Br_O in monoclinic hafnium oxide [P21/c] (site 4e at 0.43 0.17 0.66) was studied in r2SCAN with HSE06 band edges, where its transition level above valence band (+1/0) equals 4.96 eV and its transition level below conduction band (+1/0) equals 0.73 eV.